First-principles data

r²SCAN, harmonic gives orthorhombic BaBiRb [Pnma, no. 62] (element: Ba) a lowest zone-centre optical mode frequency calculated with r2SCAN (negative if imaginary) of 31 cm⁻¹, a r2SCAN maximum zone-center phonon frequency without the nonanalytic correction of 99 cm⁻¹, a softest cell-doubling zone-boundary phonon in r2SCAN (imaginary frequencies given as negative) of 18 cm⁻¹, a r2SCAN most negative phonon frequency (0 if no imaginary modes) of 0 cm⁻¹, a maximum phonon energy ħω_max (r²SCAN) of 108 cm⁻¹ and a ⟨ω$_{ph}$⟩ (r2SCAN) of 62 cm⁻¹.
r²SCAN, harmonic predicts that Sr4PtO6 [R-3c] (element: Sr) has a lowest zone-centre optical mode frequency calculated with r2SCAN (negative if imaginary) of 82 cm⁻¹, a r2SCAN maximum zone-center phonon frequency without the nonanalytic correction of 564 cm⁻¹, a softest cell-doubling zone-boundary phonon in r2SCAN (imaginary frequencies given as negative) of 58 cm⁻¹, a r2SCAN most negative phonon frequency (0 if no imaginary modes) of 0 cm⁻¹, a maximum phonon energy ħω_max (r²SCAN) of 579 cm⁻¹ and a ⟨ω$_{ph}$⟩ (r2SCAN) of 279 cm⁻¹.
r²SCAN, harmonic gives orthorhombic Dy$_2$Ga$_3$Pt$_4$ [Cmce, no. 64] a lowest zone-centre optical mode frequency calculated with r2SCAN (negative if imaginary) of 44 cm⁻¹, a r2SCAN maximum zone-center phonon frequency without the nonanalytic correction of 270 cm⁻¹, a softest cell-doubling zone-boundary phonon in r2SCAN (imaginary frequencies given as negative) of 23 cm⁻¹, a r2SCAN most negative phonon frequency (0 if no imaginary modes) of 0 cm⁻¹, a maximum phonon energy ħω_max (r²SCAN) of 270 cm⁻¹ and a ⟨ω$_{ph}$⟩ (r2SCAN) of 121 cm⁻¹.
r²SCAN+rVV10, harmonic gives CsNaSe [P63/mmc] (element: Na) a lowest zone-centre optical mode frequency calculated with r2SCAN (negative if imaginary) of 46 cm⁻¹, a r2SCAN maximum zone-center phonon frequency without the nonanalytic correction of 199 cm⁻¹, a softest cell-doubling zone-boundary phonon in r2SCAN (imaginary frequencies given as negative) of -9 cm⁻¹, a r2SCAN most negative phonon frequency (0 if no imaginary modes) of -9 cm⁻¹ and a maximum phonon energy ħω_max (r²SCAN) of 230 cm⁻¹.
r²SCAN, harmonic gives cubic CaF$_2$H$_2$ [Pa-3, no. 205] a lowest zone-centre optical mode frequency calculated with r2SCAN (negative if imaginary) of 133 cm⁻¹, a r2SCAN maximum zone-center phonon frequency without the nonanalytic correction of 4560 cm⁻¹, a softest cell-doubling zone-boundary phonon in r2SCAN (imaginary frequencies given as negative) of 38 cm⁻¹ and a maximum phonon energy ħω_max (r²SCAN) of 4560 cm⁻¹.
r²SCAN, harmonic gives AlB2-type TiB2 [P6/mmm] a lowest zone-centre optical mode frequency calculated with r2SCAN (negative if imaginary) of 520 cm⁻¹, a r2SCAN maximum zone-center phonon frequency without the nonanalytic correction of 892 cm⁻¹, a softest cell-doubling zone-boundary phonon in r2SCAN (imaginary frequencies given as negative) of 297 cm⁻¹, a r2SCAN most negative phonon frequency (0 if no imaginary modes) of 0 cm⁻¹, a maximum phonon energy ħω_max (r²SCAN) of 916 cm⁻¹ and a ⟨ω$_{ph}$⟩ (r2SCAN) of 556 cm⁻¹.
r²SCAN+rVV10, harmonic predicts that monoclinic C$_2$O$_7$Ti$_2$ [C2/m, no. 12] has a lowest zone-centre optical mode frequency calculated with r2SCAN (negative if imaginary) of 145 cm⁻¹, a r2SCAN maximum zone-center phonon frequency without the nonanalytic correction of 1705 cm⁻¹, a softest cell-doubling zone-boundary phonon in r2SCAN (imaginary frequencies given as negative) of 32 cm⁻¹, a r2SCAN most negative phonon frequency (0 if no imaginary modes) of 0 cm⁻¹, a maximum phonon energy ħω_max (r²SCAN) of 1797 cm⁻¹ and a ⟨ω$_{ph}$⟩ (r2SCAN) of 545 cm⁻¹.
r²SCAN+rVV10, harmonic predicts that monoclinic Cl$_4$OPaTl [C2/m, no. 12] has a lowest zone-centre optical mode frequency calculated with r2SCAN (negative if imaginary) of 21 cm⁻¹, a r2SCAN maximum zone-center phonon frequency without the nonanalytic correction of 438 cm⁻¹, a softest cell-doubling zone-boundary phonon in r2SCAN (imaginary frequencies given as negative) of 13 cm⁻¹, a r2SCAN most negative phonon frequency (0 if no imaginary modes) of 0 cm⁻¹, a maximum phonon energy ħω_max (r²SCAN) of 683 cm⁻¹ and a ⟨ω$_{ph}$⟩ (r2SCAN) of 156 cm⁻¹.